gas-phase EI fragmentation PtCl4 + e⁻ → [PtCl3]⁺ + Cl + 2e⁻; PBE0-D3(BJ)//ωB97X-D3(BJ) (remark: not checked against measurements); thermochemical threshold energy at 0 K 11.80 eV
gas-phase dissociative electron attachment e⁻ + PEt → P + C2H5⁻; CCSD(T)//ωB97X-D3(BJ) (remark: not checked against measurements); thermochemical threshold energy at 0 K 2.73 eV